{"compound": "ScAg2Mg", "space_group": "Fm-3m", "method": "PET-MAD-S 1.6 (machine-learned potential)", "ΔEf [eV atom⁻¹]": -0.26}